Calculated properties

C20H10N2 (P-1) (at 4.5 GPa) was studied in DFT-LDA, where its electron effective mass m* equals 1.96 m_e.

Ba2SrInO (P4/mmm) was studied in MACE-MPA-0 (machine-learned potential), where its bulk modulus K equals 34 GPa.

HfN (hafnium nitride) (P63/mmc) (uniaxial strain ε = -0.75% along [0001]) was studied in HSE (remark: doubtful), where its Fermi-surface average of v_F equals 8.205 10⁵ m/s.

Within r²SCAN, Hf5ZrSe8 (P1) (+1% uniaxial strain along [001]) is found to have a V/N of 22 Å^3/atom.

Ca3FeRuO8 (R3m) (on the lattice of Ba3FeRuO8) was studied in PBEsol+DMFT, where its largest local d moment surviving at long times in the paramagnet equals 3.798 Bohr magnetons and its instantaneous d-shell moment (maximum over sites) equals 3.952 Bohr magnetons.

Within GGA-PBEsol, CdRuNi2C (P4/mmm) (uniaxial strain ε = +1.5% along [100]) is found to have a V/N of 12 Å^3/atom.

ZnTiF6 (zinc hexafluorotitanate) (R-3) was studied in GGA-PBEsol, where its computed bandgap energy equals 4.2 eV.

K2HgSnSe4 (I-42m) was studied in HLE16, where its electron effective mass m* equals 0.65 m_e.

Within GGA-PBEsol, Mg2LuSbO6 (R3) is found to have an ε(0) of 12.

SnGe11Si2 (R3m) (P = 6 GPa) was studied in HSE, where its computed smallest valence-to-conduction band gap at the same k-point equals 0.584 eV.

Within HSE, Ni2AuAgPb4 (P2/m) is found to have a frequency of the lowest Γ-point optical mode (negative values denote imaginary frequencies) of 36.44 cm^-1.

Within PET-MAD-S 1.6 (machine-learned potential), Zr2Pd2InP (I-42d) (+2.25% biaxial strain in the (100) plane) is found to have a V/N of 20 Å^3/atom.